Simulation summary

Task: estimate the PET-OMat-S (machine-learned potential) result for Ni$_{3}$CoSi$_{8}$ [Pm$\bar{3}$m].
Answer: cell volume per atom 13.1 Å³ per atom

Q: What does rev-vdW-DF2 give for GeSb2Te4 [R3m]?
A: The cell volume per atom is 31.2 Å³ per atom.

Q: What does GGA-PBEsol give for the (010) facet of NiFe$_{3}$ [Cmmm] (film thickness 5.8 Å)?
A: The E$_{vac}$ − E$_{F}$ is 4.92 eV.

Q: What does r2SCAN meta-GGA give for LuNaSSe [I41md]?
A: The unit-cell parameter a is 5.580 angstrom, the lattice constant c is 11.58 angstrom, the crystal density is 5.691 g/cm^3, the mean distance to the closest neighbouring atom is 2.719 angstrom and the shortest interatomic distance is 2.646 angstrom.